First-principles data

Within r²SCAN, Sc4RuCu2In [R-3m] is found to have a Fermi-level density of states of 0.57 per eV per atom.
CoNi4Zn5 [P4/mmm] was studied in r²SCAN, where its Fermi-level density of states equals 0.31 per eV per atom.
S2 Sc4 Zn1 [Cmcm] was studied in r²SCAN, where its Fermi-level density of states equals 0.73 per eV per atom.
Within r²SCAN, Fe7 Ge4 [P-6m2] is found to have a Fermi-level density of states of 0.46 per eV per atom.
Within r²SCAN, Cu3Pd3S8 [R-3m] is found to have a Fermi-level density of states of 0.42 per eV per atom.
Co4 In1 Sn6 [I-42m] was studied in r²SCAN, where its Fermi-level density of states equals 0.45 per eV per atom.
Within r²SCAN, Ba1 Ge1 Pd3 [Imma] is found to have a Fermi-level density of states of 0.43 per eV per atom.
Mn3FePt12 [P4/mmm] was studied in r²SCAN, where its Fermi-level density of states equals 0.71 per eV per atom.
Within r²SCAN, Hf4C2As [Cmcm] is found to have a Fermi-level density of states of 0.25 per eV per atom.
Cu2 Mg1 Y1 [Fm-3m] was studied in r²SCAN, where its Fermi-level density of states equals 0.71 per eV per atom.
Within r²SCAN, Hf3 Rh2 Sn3 [P-62m] is found to have a Fermi-level density of states of 0.47 per eV per atom.
Within r²SCAN, Co1 Fe2 [P4/mmm] is found to have a Fermi-level density of states of 0.38 per eV per atom.
Mg1 Y1 [P4/nmm] was studied in r²SCAN, where its Fermi-level density of states equals 0.83 per eV per atom.
Within r²SCAN+rVV10, Ca1 Ce2 Rb3 S6 [C2/m] is found to have a Fermi-level density of states of 0.90 per eV per atom.
Ca1 Ni1 Pd1 Si2 [I-4m2] was studied in r²SCAN, where its Fermi-level density of states equals 0.53 per eV per atom.
Within r²SCAN, CuAuGa2Se4 [I-42m] is found to have a Fermi-level density of states of 0.005 per eV per atom.
FePt2 [C2/m] was studied in r²SCAN, where its Fermi-level density of states equals 0.71 per eV per atom.
Within r²SCAN, Ag3 Al1 Ca2 Ga4 [P-4m2] is found to have a Fermi-level density of states of 0.41 per eV per atom.
Ge2 In3 Pd1 Y3 [P-62m] was studied in r²SCAN, where its Fermi-level density of states equals 0.43 per eV per atom.
Ag3 Ca1 Zn8 [P3m1] was studied in r²SCAN, where its Fermi-level density of states equals 0.24 per eV per atom.
Within r²SCAN, Cu2 In5 Y1 [Immm] is found to have a Fermi-level density of states of 0.30 per eV per atom.
Nb3Fe8Ir [R3m] was studied in r²SCAN, where its Fermi-level density of states equals 0.92 per eV per atom.
Within r²SCAN, CeNiSb2 [P21/m] is found to have a Fermi-level density of states of 0.74 per eV per atom.
Within r²SCAN, Al4 Ca2 Cu3 Zn1 [P-4m2] is found to have a Fermi-level density of states of 0.41 per eV per atom.
Within r²SCAN, Nb3 Ta4 Ti1 [Pmmm] is found to have a Fermi-level density of states of 1.31 per eV per atom.
Within r²SCAN, Cu1 Ge4 Rh3 Y2 [P-4m2] is found to have a Fermi-level density of states of 0.55 per eV per atom.
Y2TiRh2 [C2/c] was studied in r²SCAN, where its Fermi-level density of states equals 0.81 per eV per atom.
Cu3 Se1 Te2 [Imm2] was studied in r²SCAN, where its Fermi-level density of states equals 0.71 per eV per atom.
Within r²SCAN, Au7 Ca2 Mg1 [P-4m2] is found to have a Fermi-level density of states of 0.35 per eV per atom.
Al9 Co8 Ti13 [R3m] was studied in r²SCAN, where its Fermi-level density of states equals 0.31 per eV per atom.
Within r²SCAN, Fe3Sn [Pmmn] is found to have a Fermi-level density of states of 0.49 per eV per atom.
C1 Co2 Ta4 [Fd-3m] was studied in r²SCAN, where its Fermi-level density of states equals 0.58 per eV per atom.